Simulation summary

YPd₃Be₂ in P6/mmm, no. 191 by r2SCAN => G 73 GPa, Young's modulus E 187 GPa
Ti₂V₃CrB₂C₄ in Amm2, no. 38 by PBEsol => G 206 GPa, Young's modulus E 498 GPa
Ca8Ni15O21(BO5)(O2)7 in P1 by r2SCAN+U => G 35 GPa, Young's modulus E 94 GPa
Mg₃Sc(AsO₄)(SO₄)₃ in P4̄m2, no. 115 by r2SCAN => G 57 GPa, Young's modulus E 147 GPa
Ti₆WN₈ in Fm3̄m, no. 225 by r2SCAN => G 177 GPa, Young's modulus E 433 GPa
Co₃Ni in P6₃/mmc, no. 194 by r2SCAN => G 115 GPa, Young's modulus E 294 GPa
PdBi₃ in C2/c, no. 15 by r2SCAN => G 13 GPa, Young's modulus E 38 GPa
CuInGeS₄ in I4̄, no. 82 by r2SCAN+rVV10 => G 27 GPa, Young's modulus E 68 GPa
InNbO₃ in P4mm, no. 99 by r2SCAN+rVV10 => G 34 GPa, Young's modulus E 84 GPa
TiCoGa₄Ge in P4/mmm, no. 123 by r2SCAN => G 35 GPa, Young's modulus E 96 GPa
Mn₆Ti₈O₂₅ in Pm3̄m, no. 221 by r2SCAN+rVV10 => G 51 GPa, Young's modulus E 134 GPa
BiGaHfSnO₈ in Imm2, no. 44 by r2SCAN => G 89 GPa, Young's modulus E 231 GPa
Co7Pt24Si in Pm-3m by r2SCAN => G 90 GPa, Young's modulus E 240 GPa
Mg₂₀Sb₁₃ in P1̄, no. 2 by r2SCAN+rVV10 => G 14 GPa, Young's modulus E 37 GPa
Ta₂NiS₆ in C2/m, no. 12 by r2SCAN+rVV10 => G 27 GPa, Young's modulus E 68 GPa
TaNbO₅ in C2, no. 5 by r2SCAN => G 70 GPa, Young's modulus E 179 GPa